| crystal | symmetry | system | functional | average outward movement of the atoms coordinating the defect site [angstrom] | maximum host-atom displacement [angstrom] |
|---|---|---|---|---|---|
| As1 Cu1 Si1 Zr1 | P4/nmm | neutral Cu vacancy defect, 32-atom cell | DFT-PBEsol | -0.047 | 0.077 |